LAK on r²SCAN geometries run on amorphous InGaZnO₄ generated with a cooling rate of 270 K/ps, Zn atom (bonded to 4 O; 3.87 Å from the defect) at an O vacancy (charge 0; the missing O was bonded to 1 In and 2 Zn; nearest metals Zn at 1.7 Å, Zn at 1.7 Å, In at 2.5 Å, Ga at 3.6 Å and Zn at 3.6 Å) (remark: such values missed their lab check; a learned potential made the glass) finished: ⁶⁷Zn C_Q = 28.8 MHz